- Ca3PdZn8 (space group R-3m, No. 166): r2SCAN meta-GGA interband ε2 (0.5 eV) 138, interband ε2 (0.75 eV) 65, interband ε2 (1 eV) 37, interband ε2 (1.25 eV) 24, interband ε2 (1.5 eV) 20, interband ε2 (2 eV) 17
- LaPtAl2 (space group Cmcm, No. 63): r2SCAN meta-GGA interband ε2 (3 eV) 10, interband ε2 (5 eV) 7.7
- HgBiAs (space group R3m, No. 160): r2SCAN+rVV10 interband ε2 (0.5 eV) 5.5, interband ε2 (0.75 eV) 8.9, interband ε2 (1 eV) 7.8, interband ε2 (1.25 eV) 11, interband ε2 (1.5 eV) 15, interband ε2 (2 eV) 20
- YPdAl6 (space group P4/mmm, No. 123): r2SCAN meta-GGA interband ε2 (0.5 eV) 42, interband ε2 (0.75 eV) 40, interband ε2 (1 eV) 37, interband ε2 (1.25 eV) 33, interband ε2 (1.5 eV) 32, interband ε2 (2 eV) 27
- Ni4IrZn3 (space group Pmma, No. 51): r2SCAN meta-GGA interband ε2 (3 eV) 11, interband ε2 (5 eV) 7.2
- Sr2Pd2Pt (space group Immm, No. 71): r2SCAN meta-GGA interband ε2 (3 eV) 11, interband ε2 (5 eV) 5.0
- Pd6InAl (space group P4/mmm): r2SCAN meta-GGA interband ε2 (3 eV) 11, interband ε2 (5 eV) 5.6
- PdSnGe (space group F-43m, No. 216): r2SCAN meta-GGA interband ε2 (0.5 eV) 46, interband ε2 (0.75 eV) 41, interband ε2 (1 eV) 26, interband ε2 (1.25 eV) 23, interband ε2 (1.5 eV) 25, interband ε2 (2 eV) 22
- MgZnAl3 (space group P21/m): r2SCAN meta-GGA interband ε2 (0.5 eV) 181, interband ε2 (0.75 eV) 119, interband ε2 (1 eV) 82, interband ε2 (1.25 eV) 65, interband ε2 (1.5 eV) 52, interband ε2 (2 eV) 29
- Y4Sb2AsTe (space group P2/m, No. 10): r2SCAN+rVV10 interband ε2 (3 eV) 10, interband ε2 (5 eV) 10
- SrMg2Cu4 (space group I4/mcm): r2SCAN meta-GGA interband ε2 (0.5 eV) 84, interband ε2 (0.75 eV) 42, interband ε2 (1 eV) 29, interband ε2 (1.25 eV) 19, interband ε2 (1.5 eV) 14, interband ε2 (2 eV) 8.3
- Ti2Nb3Mo2 (space group C2/m, No. 12): r2SCAN meta-GGA interband ε2 (3 eV) 19, interband ε2 (5 eV) 16
- ScPd7Sb2 (space group I4/mmm, No. 139): r2SCAN meta-GGA interband ε2 (3 eV) 12, interband ε2 (5 eV) 6.8
- Cu3Ag (space group P-1, No. 2): r2SCAN meta-GGA interband ε2 (0.5 eV) 20, interband ε2 (0.75 eV) 5.0, interband ε2 (1 eV) 2.0, interband ε2 (1.25 eV) 1.0, interband ε2 (1.5 eV) 0.62, interband ε2 (2 eV) 5.7
- Ba2Rh3PdSn4 (space group P-4m2, No. 115): r2SCAN meta-GGA interband ε2 (3 eV) 6.9, interband ε2 (5 eV) 6.3
- Mg2TiNbN4 (space group P2/m, No. 10): r2SCAN meta-GGA interband ε2 (3 eV) 11, interband ε2 (5 eV) 5.5
- MgAl2Ge2 (space group P-3m1, No. 164): r2SCAN meta-GGA interband ε2 (3 eV) 41, interband ε2 (5 eV) 8.3
- UCuGa (space group P63/mmc, No. 194): r2SCAN meta-GGA interband ε2 (3 eV) 19, interband ε2 (5 eV) 9.8
- Nb6WGa (space group Pm-3, No. 200): r2SCAN meta-GGA interband ε2 (0.5 eV) 150, interband ε2 (0.75 eV) 98, interband ε2 (1 eV) 73, interband ε2 (1.25 eV) 54, interband ε2 (1.5 eV) 44, interband ε2 (2 eV) 28
- Sr3ScV2O9 (space group P-3m1): r2SCAN+U interband ε2 (0.5 eV) 7.8, interband ε2 (0.75 eV) 2.5, interband ε2 (1 eV) 1.1, interband ε2 (1.25 eV) 0.23, interband ε2 (1.5 eV) 0.01, interband ε2 (2 eV) 0.03
- LaCu2AlSi (space group P4/nmm, No. 129): r2SCAN meta-GGA interband ε2 (3 eV) 13, interband ε2 (5 eV) 9.2
- La3Cu2Al2 (space group Immm): r2SCAN meta-GGA interband ε2 (0.5 eV) 82, interband ε2 (0.75 eV) 57, interband ε2 (1 eV) 39, interband ε2 (1.25 eV) 31, interband ε2 (1.5 eV) 26, interband ε2 (2 eV) 16
- Zn3Ga4 (space group R-3, No. 148): r2SCAN meta-GGA interband ε2 (0.5 eV) 342, interband ε2 (0.75 eV) 166, interband ε2 (1 eV) 86, interband ε2 (1.25 eV) 48, interband ε2 (1.5 eV) 29, interband ε2 (2 eV) 13
- Sr2Au12Zn5 (space group R-3m, No. 166): r2SCAN meta-GGA interband ε2 (3 eV) 5.1, interband ε2 (5 eV) 5.1
- Ni3InAs (space group Pmmn, No. 59): r2SCAN meta-GGA interband ε2 (3 eV) 11, interband ε2 (5 eV) 9.4
- Nb3AsSe3 (space group P63/m, No. 176): r2SCAN meta-GGA interband ε2 (0.5 eV) 27, interband ε2 (0.75 eV) 21, interband ε2 (1 eV) 17, interband ε2 (1.25 eV) 16, interband ε2 (1.5 eV) 14, interband ε2 (2 eV) 11
- ScIr3Ge7 (space group R-3c, No. 167): r2SCAN meta-GGA interband ε2 (3 eV) 22, interband ε2 (5 eV) 15
- Sc3AsOS (space group P21/m, No. 11): r2SCAN meta-GGA interband ε2 (0.5 eV) 53, interband ε2 (0.75 eV) 22, interband ε2 (1 eV) 14, interband ε2 (1.25 eV) 7.9, interband ε2 (1.5 eV) 5.7, interband ε2 (2 eV) 5.5
- Li5Au2Tl (space group I4/mmm, No. 139): r2SCAN meta-GGA interband ε2 (0.5 eV) 81, interband ε2 (0.75 eV) 47, interband ε2 (1 eV) 31, interband ε2 (1.25 eV) 33, interband ε2 (1.5 eV) 25, interband ε2 (2 eV) 10
- Ca2PdBi2 (space group C2/m, No. 12): r2SCAN+rVV10 interband ε2 (0.5 eV) 39, interband ε2 (0.75 eV) 23, interband ε2 (1 eV) 20, interband ε2 (1.25 eV) 17, interband ε2 (1.5 eV) 14, interband ε2 (2 eV) 8.5
- CaMg6Ga6 (space group Immm, No. 71): r2SCAN meta-GGA interband ε2 (0.5 eV) 175, interband ε2 (0.75 eV) 97, interband ε2 (1 eV) 50, interband ε2 (1.25 eV) 36, interband ε2 (1.5 eV) 26, interband ε2 (2 eV) 17
- ZrNbSe4 (space group P2/m, No. 10): r2SCAN+rVV10 interband ε2 (0.5 eV) 3.5, interband ε2 (0.75 eV) 7.7, interband ε2 (1 eV) 9.8, interband ε2 (1.25 eV) 11, interband ε2 (1.5 eV) 12, interband ε2 (2 eV) 7.5